Simulation summary

At the r2SCAN level, MgHg4SeTe4 (Imm2, no. 44) shows a computed E_gap of 0.00 eV.
According to MACE-MPA-0 (machine-learned potential), Ti6Ag5Au3 (Amm2, no. 38) has an average volume per atom of 17.2 Å^3/atom.
According to PET-OMat-S (machine-learned potential), the neutral silicon vacancy in MgRhSi2 (Cmcm, no. 63) (32-atom supercell, referenced to the pure elements) has an energy of formation of 1.29 eV.
At the r²SCAN+D4 level, a neutral Cu vacancy in CaAu10Cu2 (P-1) (26-atom cell) shows a density of states within about 0.4 eV of the Fermi energy of 0.271 states/eV per atom.
At the HSE06 level, a selenium substitutional on sulfur in AgCNS (Pnnm, no. 58) (x_Se = 12.5%) shows a unit-cell parameter a of 7.244 Å, a lattice parameter b of 11.51 Å, a c of 4.295 Å, a ⟨dNN⟩ at the dopant site of 1.815 Å and a per-atom volume change ΔV/V0 of 1.352 %.
At the r²SCAN+D3(BJ)-ATM level, CaYCu2Ga4 (Amm2, no. 38) shows a computed E_gap of 0.00 eV.
According to LDA, Au2Zn3 (P-3m1, no. 164) has a density of states within about 0.4 eV of the Fermi energy of 0.328 states/eV per atom.
At the r2SCAN level, a vanadium substitutional on sulfur in beta-gallium monosulfide (P63/mmc, no. 194) (on 1 of 16 sublattice sites) (remark: doubtful: the moment doesn't fit the electron count, so bands are partly filled on this k-mesh) shows a cell spin magnetic moment of 4.625 μB and a largest on-site spin moment of 3.183 μB.
According to HSE06, an iridium substitutional on rhodium in RhCo2 (Fd-3m, no. 227) (on 1 of 8 sublattice sites) has a density of states within about 0.4 eV of the Fermi energy of 0.410 states/eV per atom, an electron spin polarization in an energy window around EF of -47.88 %, a cell spin magnetic moment of 38.37 μB and a largest on-site spin moment of 2.236 μB.
At the r2SCAN level, a germanium substitutional on phosphorus in In2Al2PAs3 (Pmm2, no. 25) (on 1 of 4 sublattice sites) shows a unit-cell parameter a of 4.136 Å, a lattice parameter b of 8.250 Å, a c of 5.871 Å, an average distance from the dopant site to its 4 nearest neighbors of 2.520 Å and a per-atom volume change ΔV/V0 of 0.900 %.
According to PET-MAD-S 1.6 (machine-learned potential), AuCu2Zn (I4/mmm) has a Voigt–Reuss–Hill shear modulus of 41.93 GPa, a VRH Young's modulus of 113.3 GPa, an elastic stiffness coefficient c11 of 161.1 GPa, an elastic stiffness coefficient c12 of 112.7 GPa, an elastic stiffness coefficient c13 of 108.4 GPa and an elastic stiffness coefficient c33 of 161.3 GPa.
According to EAM (force field), Co3CuAl (P2/m, no. 10) has a polycrystalline transverse sound velocity of 2.463 km/s and a θD from elastic constants of 357.9 K.
At the r2SCAN level, VTi3C3N (R3m, no. 160) shows a density of states within about 0.2 eV of the Fermi energy of 0.322 states/eV per atom.
At the r2SCAN level, a neutral copper-on-palladium antisite (site 1 of 2) in Pd6CuGa (P4/mmm, no. 123) (32-atom supercell, referenced to the pure elements) shows an energy of formation of 0.02 eV.
At the MACE-MPA-0 (machine-learned potential) level, Zr3Ir2PdAl3 (P-62m, no. 189) shows a formation enthalpy of -0.87 eV per atom.
At the GAM level, Hf2Ti3Rh (R-3m, no. 166) shows a density of states within about 0.4 eV of the Fermi energy of 1.316 states/eV per atom.